{"formula": "SiO2 on Si(110)", "case": "Si atom (bonded to 3 Si at 2.35 to 2.40 Å; 2.2 Å from the defect's centre; 4.6 Å into the Si from the interface) at a Si vacancy (charge -1; spin moment 1 μB; 4.8 Å into the Si from the interface) in a stack", "xc": "HSE06 ΔSCF", "remark": "atoms' shifts narrowly missed their lab check; one small model of the interface; the mean of any spin-split line; includes a move of the unpaired electrons, which photoemission may not show; the frozen core made Si's shifts 12% too large in test molecules", "silicon 2p core-electron binding energy relative to its average inside the Si with the defect absent [eV]": -0.92}
{"formula": "diamond cubic Si", "sg": "Fd-3m", "case": "Cu on Si's site, charge -1, atom: Si with 1 Cu at 2.27 Å and 3 Si at 2.32 to 2.37 Å, 2.3 Å from the defect", "xc": "r²SCAN ΔSCF", "remark": "such values missed their lab check; the ground state's spin is unsure; one k-point can split like atoms by about 0.3 eV; the frozen core may make Si's shifts 10 to 20% too large", "Si 2p binding energy shift with respect to the pristine bulk [eV]": -0.99, "initial-state Si 2p binding-energy shift with respect to the pristine crystal [eV]": -0.85, "core-hole screening component of the silicon 2p XPS chemical shift vs. the defect-free crystal [eV]": -0.14}
{"formula": "SiO₂ film on (11̄00)-oriented 4H-SiC", "case": "Si atom (bonded to 4 C at 1.87 to 1.93 Å; 1.0 Å into the 4H-SiC from the interface) in a stack", "xc": "HSE06 ΔSCF", "remark": "atoms' shifts narrowly missed their lab check; one small model of the interface; the frozen core made Si's shifts 12% too large in test molecules", "ΔBE(Si 2p) vs. the 4H-SiC interior mean [eV]": 0.05}